crystal  symmetry  case  theory  calculated direct gap E_g,dir [eV]
BAlAs2  Pmm2  biaxial ε_∥ = +3%, (001) plane  r²SCAN+D3(BJ)  0.479
Y2CN2O2  P63/mmc  +2.25% [0001] uniaxial strain, lateral dimensions fixed  HSE06  5.148
CdTiN2  R-3m  on the lattice of CdHfN2  N12-SX  2.030
TiLiRbF6  P312  -  DD-r²SCANH+SOC  11.30